Calculations on CuSn2 (#12) with GGA-PBEsol yield an avg. NN distance at the Cu site (10 neighbors) of 2.823 Å.